First-principles data

## clean (110)-oriented GaAs surface, O atom (bonded to 3 Ga of the surface) of reacted O3 (split into O2 (on As and Ga) and O (on Ga)), coverage 0.74 per nm²
r²SCAN+rVV10 results
remark: other products may be lower
shortest O–Ga_surf bond distance: 1.91 Å
maximum bond length r_max(O–Ga_surf): 2.03 Å
vertical offset Δz from the highest non-H atom of the pre-adsorption surface: -0.9 Å

## fluorinated β-Ga2O3(010), with 2.9 terminal F and 8.7 bridging F per nm², surface O atom (bonded to 3 Ga; 1.6 Å below the surface's top heavy atom; one of 4 alike)
r²SCAN+rVV10 results
remark: the surface is metastable, as it has a lower form
smallest bond length d(O–Ga): 1.87 Å
largest bond length d(O–Ga): 1.93 Å